Computed values

| Crystal | Space group | Functional | Remark | Energy relative to the P-1 phase [meV/atom] |
|---|---|---|---|---|
| AlCu | Pm-3m | PET-MAD-S 1.6 (machine-learned potential) | - | 44.58 |
| Al2SiO5 | C2/c | GGA-PBEsol | doubtful: it includes the strain energy of another functional's geometry | 50.28 |